Simulation summary

PBEsol on HSE06 geometries run on rutile SnO2 [P42/mnm], Cd on Sn's site, charge +1, spin 3/2, about C1 symmetry (remark: another electronic state than HSE06's) finished: net spin on all the Cd atoms = 0.21 electrons, net spin on all the O atoms = 2.83 electrons, net spin on all the Sn atoms = -0.04 electrons